- diamond cubic silicon in #227, B–Ga complex (B_Si–Ga_Si), charge -1, spin 1/2, about C3v symmetry, nucleus: Si with 1 B at 2.05 Å and 3 Si at 2.39 to 2.40 Å, 2.05 Å from the atom with the most spin, mean of 3 alike: r2SCAN on HSE06 geometries (remark: probably depends on the cell's size) net spin on the atom (in its Voronoi cell) 0.011 electrons